Computed values

Q: What does r²SCAN+rVV10 give for AsTe2 (C2/m)?
A: The permittivity at 633 nm (ε1) is 9.7 and the permittivity at 633 nm (ε2) is 37.

Q: What does r²SCAN+rVV10 give for C20H16F8I4O4 (P-1)?
A: The formation energy is -0.40 eV/atom.

Q: What does HSE06 hybrid DFT give for CaCrF6 (R-3)?
A: The sizes of the largest moments within atomic spheres (Cr) is 1.64 μB.

Q: What does r²SCAN+rVV10 give for C14H10ClNO2 (Cc)?
A: The electron density of states mass is 11 m_e, the effective density of conduction states at 300 K is 9.6e+20 per cm³, the distance to the next conduction band is 0.00 eV, the hole mass is 28 m_e, the hole density of states mass is 16 m_e and the effective density of valence states at 300 K is 1.6e+21 per cm³.

Task: estimate the r2SCAN meta-GGA result for WCr4Ga (F-43m).
Answer: nearest neighbours (Cr–Cr) 2.37 Å, nearest neighbours (Cr–Ga) 2.78 Å and nearest neighbours (W–Cr) 2.78 Å

Q: What does r2SCAN meta-GGA give for CaNiRuGe2 (I-4m2)?
A: The mean Bader charge (Ca) is 1.41 e, the mean Bader charge (Ni) is -0.21 e, the mean Bader charge (Ru) is -0.56 e and the mean Bader charge (Ge) is -0.32 e.

Task: estimate the r2SCAN meta-GGA result for HfPdIn5 (P4/mmm).
Answer: electrons per atom (filled shells, Hf 5d) 3.2, band centre from the Fermi level (filled shells, Hf 5d) -2.52 eV, electrons per atom (filled shells, Pd 4d) 9.3, band centre from the Fermi level (filled shells, Pd 4d) -3.93 eV, electrons per atom (filled shells, In 5s) 1.1 and band centre from the Fermi level (filled shells, In 5s) -6.23 eV

Q: What does HSE06 hybrid DFT give for GdTbAg2S4 (Cmm2) (remark: 4f levels left out)?
A: The theoretical least direct gap is 2.23 eV.